First-principles data

Task: estimate the optB86b-vdW on r²SCAN geometries result for Sb solute in RuTi (Pm-3m) (rich limits set by the pure elements or spontaneous vacancies, ignoring other compounds) (remark: the same calculation in r2SCAN missed its lab check; this route is in doubt).
Answer: Ru-rich equilibrium activation enthalpy of diffusion via V_Ru, with its most stable site as the zero of energy 8.96 eV and activation energy for Ru-vacancy-mediated diffusion at equilibrium under Ti-rich conditions, referenced to the most stable site 4.95 eV

Task: estimate the RPBE on r²SCAN geometries result for V solute in RuAl (Pm-3m) (rich limits set by the pure elements or spontaneous vacancies, ignoring other compounds) (remark: the same calculation in r2SCAN missed its lab check; this route is in doubt).
Answer: Ru-rich equilibrium activation enthalpy of diffusion via V_Ru, with its most stable site as the zero of energy 5.09 eV, activation energy for Al-vacancy-mediated diffusion at equilibrium under Ru-rich conditions, referenced to the most stable site 5.59 eV, activation energy for Ru-vacancy-mediated diffusion at equilibrium under Al-rich conditions, referenced to the most stable site 1.86 eV and Al-rich equilibrium activation enthalpy of diffusion via V_Al, with its most stable site as the zero of energy 7.43 eV